First-principles data

At the DD-r2SCAN level, F_O–F_i in InGaZnO4 in P2/m, no. 10 (ordered cation arrangement, most stable geometry at each charge q) (remark: not checked against measurements) shows a transition level above valence band (+2/+1) of 0.71 eV, a pressure coefficient of the transition level's height above the valence band (+2/+1) of -24 meV/GPa and a pressure coefficient of the transition level's depth below the conduction band (+2/+1) of 47 meV/GPa.